Simulation summary

According to DFT-r2SCAN, the (Bi<sub>Si</sub> + C<sub>i</sub>) complex in diamond cubic Si (space group Fd-3m, cubic) (charge +1, Cs symmetry, local vibrational mode: the 2nd highest of 3, mainly a stretch of Si-C) has a KE(defect C)/KE(mode) of 0.75, a kinetic energy distribution (KED) fraction for one silicon atom 1.74 Å from the defect's carbon of 0.23 and a vibration angle of the defect's C atom from a ⟨100⟩ direction of 2 deg. According to DFT-r2SCAN, the (O<sub>N</sub> + H<sub>i</sub>) complex in wurtzite GaN (space group P6<sub>3</sub>mc, hexagonal) (charge 0, Cs symmetry, local vibrational mode: the 2nd highest of 4) has a KE(defect H)/KE(mode) of 0.95, a KE(defect O)/KE(mode) of 0.03 and an inclination to the c axis of the motion of the hydrogen atom in the defect of 64 deg. At the DFT-r2SCAN level, a vacancy of Zr next to interstitial H in monoclinic ZrO2 (space group P21/c) (charge -3, C1 symmetry, local vibrational mode: the 2nd highest of 2, a bend or wag of H across its bond to O) (remark: the structure may be metastable in r2SCAN) shows a KE(defect H)/KE(mode) of 0.91 and a normalized kinetic energy distribution (KED) weight in the mode for a neighboring O atom 0.98 Å away from the defect's H of 0.06. According to DFT-r2SCAN, the (C<sub>Si</sub> + K<sub>i</sub>) complex in alpha-quartz SiO<sub>2</sub> (space group P3<sub>2</sub>21, trigonal) (charge +1, C1 symmetry, local vibrational mode: the 4th highest of 4, in a phonon gap) (remark: may depend on the cell's size and k-points) has a KE(O)/KE(mode) for O at 1.36 Å from defect C (higher ratio of 2 such atoms) of 0.27, a KE(O)/KE(mode) for O at 1.43 Å from defect C (higher ratio of 2 such atoms) of 0.22, a kinetic energy distribution (KED) fraction for the more weakly contributing of 2 O atoms located 1.43 Å from the defect C of 0.11, a KE(defect C)/KE(mode) of 0.10, a modal KE fraction (nearby Si, higher value of 2) of 0.10 and a mode kinetic energy fraction on the smaller contributor of 2 nearby Si atoms of 0.09. According to DFT-r2SCAN, the (C<sub>O</sub> + Ti<sub>Hf</sub>) complex in monoclinic HfO<sub>2</sub> (charge +4, at a 3-fold site of O, C1 symmetry, local vibrational mode: the 2nd highest of 3, mainly a stretch of O-C) has a KE(defect C)/KE(mode) of 0.68, a normalized kinetic energy distribution (KED) weight in the mode for a neighboring O atom 1.34 Å away from the defect's C of 0.27 and a normalized kinetic energy distribution (KED) weight in the mode for a neighboring O atom 1.29 Å away from the defect's C of 0.03. According to DFT-r2SCAN, Hf on Al's site next to interstitial H in α-Al2O3 (space group R-3c) (charge -2, C1 symmetry, local vibrational mode: the 3rd highest of 3, a bend or wag of H across its bonds to Al and Hf) has a KE(defect H)/KE(mode) of 0.92, a mode KE fraction on one nearby O of 0.03 and an inclination to the c axis of the motion of the hydrogen atom in the defect of 49 deg. At the DFT-r2SCAN level, the (Si<sub>Ga</sub> + v<sub>Zn</sub>) complex in monoclinic InGaZnO<sub>4</sub> (space group P2/m, monoclinic) (Ga and Zn ordered in rows, charge -1, C1 symmetry, local vibrational mode: the 3rd highest of 4, mainly a stretch of O-Si) shows a normalized kinetic energy distribution (KED) weight in the mode for a neighboring O atom 1.68 Å away from the defect's Si of 0.57, a normalized kinetic energy distribution (KED) weight in the mode for a neighboring O atom 1.67 Å away from the defect's Si of 0.18, a KE(defect Si)/KE(mode) of 0.12, a normalized kinetic energy distribution (KED) weight in the mode for a neighboring O atom 1.62 Å away from the defect's Si of 0.05 and a normalized kinetic energy distribution (KED) weight in the mode for a neighboring O atom 1.65 Å away from the defect's Si of 0.04. At the DFT-r2SCAN level, the (Al<sub>Si</sub> + O<sub>i</sub>) complex in 4H-SiC (4H polytype, charge -1, Cs symmetry, local vibrational mode: the only one, an asymmetric C-O-Si stretch) shows a KE(defect O)/KE(mode) of 0.65, a kinetic energy distribution (KED) fraction for one carbon atom 1.42 Å from the defect's oxygen of 0.26, a kinetic energy distribution (KED) fraction for one silicon atom 1.60 Å from the defect's oxygen of 0.06 and an inclination to the c axis of the motion of the oxygen atom in the defect of 68 deg. According to DFT-r2SCAN, C on Si's site next to Mg on Si's site in β-Si3N4 (space group P63/m) (charge 0, C1 symmetry, local vibrational mode: the highest of 4 found about its light atoms, mainly a stretch of N-C) (remark: further local modes may be missing) has a KE(defect C)/KE(mode) of 0.59, a normalized kinetic energy distribution (KED) weight in the mode for a neighboring N atom 1.32 Å away from the defect's C of 0.36 and an inclination to the c axis of the motion of the carbon atom in the defect of 37 deg.